| Crystal | Space group | Case | Method | Remark | Result |
|---|---|---|---|---|---|
| CaNaAuGeS4 | C2 | -3% biaxial strain in the (010) plane | mBEEF | - | hole effective mass m<sub>h</sub>* harmonically averaged over directions 0.924 m₀ |
| AgTlGeF<sub>6</sub> | F-43m | - | DFT (LDA) | doubtful | hole effective mass m<sub>h</sub>* harmonically averaged over directions 2.333 m₀ |
| BaCa<sub>4</sub>Te<sub>3</sub>Se<sub>2</sub> | Cm | -1.2% biaxial strain in the (010) plane | DFT-r2SCAN | - | hole effective mass m<sub>h</sub>* harmonically averaged over directions 0.403 m₀; strain-induced change in total energy 2.384 meV per atom; mean in-plane stress (negative in compression) -1.009 GPa |
| CaMg<sub>5</sub>Se<sub>6</sub> | C2/m | +1.6% biaxial strain in the (100) plane | WC | - | hole effective mass m<sub>h</sub>* harmonically averaged over directions 0.356 m₀; strain-induced change in total energy 4.243 meV per atom; mean in-plane stress (negative in compression) 1.924 GPa |
| Cs3Cl2Br | P-6m2 | - | DFT-PBEsol | doubtful | hole effective mass m<sub>h</sub>* harmonically averaged over directions 4.065 m₀ |
| C16H10ZnN4O2 | P-1 | at 3 GPa | r2SCAN+D3(BJ) | - | hole effective mass m<sub>h</sub>* harmonically averaged over directions 1.728 m₀ |
| AgHgSI | Pmma | +2.4% biaxial strain in the (001) plane, other dimensions held | DFT (LDA) | - | hole effective mass m<sub>h</sub>* harmonically averaged over directions 1.454 m₀ |
| C<sub>7</sub>H<sub>5</sub>NS<sub>5</sub> | P-1 | -0.5% uniaxial strain along [100] | r2SCAN+D3(BJ) | doubtful | hole effective mass m<sub>h</sub>* harmonically averaged over directions 1.715 m₀ |
| In<sub>2</sub>AlGaSe<sub>6</sub> | P1 | +0.75% uniaxial strain along [001] | DFT-r2SCAN | doubtful | hole effective mass m<sub>h</sub>* harmonically averaged over directions 0.462 m₀ |
| GeTeF6 | R-3 | at 10 GPa | mTASK | - | hole effective mass m<sub>h</sub>* harmonically averaged over directions 0.531 m₀ |
| C<sub>14</sub>H<sub>16</sub>Cl<sub>2</sub>N<sub>2</sub>O<sub>6</sub> | P-1 | +2.4% biaxial strain in the (100) plane, other dimensions held | r2SCAN+D4 | doubtful: the result may have an error that comes from the set-up or the analysis | hole effective mass m<sub>h</sub>* harmonically averaged over directions 5.725 m₀ |
| SrGe<sub>2</sub>I<sub>6</sub> | C2/m | -2% biaxial strain in the (001) plane | rev-vdW-DF2 | doubtful | hole effective mass m<sub>h</sub>* harmonically averaged over directions 0.947 m₀ |
| ZnCdGe<sub>2</sub>P<sub>2</sub>As<sub>2</sub> | C2 | - | DFT-PBEsol | - | hole effective mass m<sub>h</sub>* harmonically averaged over directions 0.110 m₀ |
| C14H12N2S4 | P-1 | at 2 GPa | r2SCAN+rVV10 | - | hole effective mass m<sub>h</sub>* harmonically averaged over directions 3.251 m₀ |
| YTaN<sub>2</sub>O | Pmc2<sub>1</sub> | at 20 GPa | DFT-PBEsol | - | hole effective mass m<sub>h</sub>* harmonically averaged over directions 0.618 m₀ |
| HfGeN2O | Cc | -1.5% biaxial strain in the (001) plane, other dimensions held | DFT-r2SCAN | - | hole effective mass m<sub>h</sub>* harmonically averaged over directions 2.684 m₀; strain-induced change in total energy 5.337 meV per atom; mean in-plane stress (negative in compression) -2.942 GPa |